Simulation summary

1. F2NiO6S2 (space group R-3): r2SCAN+U+rVV10 mean atomic volume 12.8 Å³/atom
2. Cr2GaMn3 (space group P-3m1): r2SCAN mean atomic volume 14.3 Å³/atom